TiN(111) with NH adsorbed at 100% of the lattice positions that the next N atoms would occupy, surface N atom (bonded to H and 3 Ti, and to Ti of the adsorbate; donating an H bond to I; 0.1 Å above the adsorbate-free surface's top heavy atom; one of 2 alike) beside the adsorbed product of the step N-H* + TiI4 → N-TiI3* + HI, surface coverage 1.08 nm⁻² by r2SCAN on r2SCAN+rVV10 geometries (remark: an idealized termination; the product may have lower forms) => Bader charge of N (ground state) -1.59 e, Bader charge of N (with the core hole, counting its charge) -1.42 e
bare rutile SnO$_{2}$(110), ordered monolayer of the phosphonic acid C11H25O3P (R-PO(OH)2 → RPO3H* + H*, R = undecyl, H* on a surface anion), coverage 4.66 molecules nm⁻², 2 per surface cell by optB88-vdW on rev-vdW-DF2 geometries (remark: not checked against measurements; sensitive to the slab's thickness; not every molecule is bonded to the surface; a proton has passed between the heads, so the equation gives their average form) => reaction energy per molecule (from the uncoated surface and the gas, negative if favourable) -3.89 eV
monoclinic HfO$_{2}$, C–vacancy defect pair (C$_{\mathrm{O}}$–V$_{\mathrm{O}}$), O sites: CN = 4 to Hf, d$_{avg}$ = 2.20 Å, and CN = 3 to Hf, d$_{avg}$ = 2.08 Å, M = 0 μB (q = +2), 1 μB (q = +1), metastable at q = +2 by DFT-r2SCAN (remark: one charge is never the lowest (negative U); a lower electronic state was found; the host also self-traps holes; such energies were too low in their lab check) => vertical photoionization energy (hole release from charge +2) 4.16 eV
clean (110) surface of InAs, etch step *InBr + Br2(g) → *InBr-Br + Br (on 1 As), where Br is shared with In (Br2 splitting its Br-Br bond; once the site has reacted with 1 Br2), 1.57 nm² supercell by rev-vdW-DF2//r2SCAN+rVV10 (remark: not checked against measurements; a barrierless path may exist; a higher saddle may lie on the way; a lower path may exist; other bonds change too; the product isn't quite the equation's; the saddle covers only a later part of the step; the saddle covers only part of the step) => reverse barrier 0.03 eV
NiSi [Pnma], free-standing 1.11 nm thick (001) film, slab of 16 atomic layers cleaved to leave Si 0.59 Å above the underlying Ni plane on each face, upper face carrying an ordered array of 5.9 Cl adatoms per nm² by DFT-r2SCAN => height of Cl above the film's highest atom 2.03 Å, shortest distance from adsorbed Cl to Si 2.06 Å
3C-SiC(001)-2×1:H, reaction NH2(g) + H* → NH3(g) (abstraction by a radical) at a surface Si atom, 1.52 nm² supercell by transition-state theory on HSE06-D3(BJ)//r2SCAN+rVV10 (remark: r2SCAN+rVV10 missed its lab check on barriers; a higher saddle may lie on the way; an electron probably moves on adsorption; its electronic state is in doubt; other bonds change too; the surface has already gained unpaired spins) => log10 of the rate constant of crossing the barrier in s⁻¹ (from the adsorbed state, 1100 °C) 9.7, log10 of the rate constant of crossing the barrier in s⁻¹ (from the adsorbed state, 1350 °C) 10.7, log10 of the rate constant of crossing the barrier in s⁻¹ (from the adsorbed state, 1600 °C) 11.5
HfO$_{2}$/SiO$_{2}$ on strained Si$_{0.75}$Ge$_{0.25}$(001) lattice-matched in plane to Si, O atom (bonded to 2 Si at 1.62 to 1.64 Å with an angle of 131°; 4.7 Å from the defect's centre; 0.9 Å into the amorphous SiO2 from the Si0.75Ge0.25/SiO2 interface at the channel's upper face) at a Si vacancy with added 4 H (charge 0; 3.0 Å into the Si0.75Ge0.25 from the Si0.75Ge0.25/SiO2 interface at the channel's upper face) in a stack by DFT-HSE06 (remark: one small model of the interface; the alloy is an ordered stand-in) => intrinsic-atomic-orbital (IAO) charge of O (ground state) -0.91 e
Pt diffusion along the coincidence interface between Cu (111) and the Ta-terminated (0001) face of WC-type TaN, coincidence-site match of 4:3 surface cells, θ = 30°, TaN strain -0.6%, -0.6% by RPBE (remark: the same calculation in r2SCAN missed its lab check; an idealized interface; may depend on the cell's width) => migration barrier of the pair of substitutional Pt and a vacancy on Cu sites (along [-101]) 0.80 eV, migration barrier of the pair of substitutional Pt and a vacancy on Cu sites (along [1-21]) 0.80 eV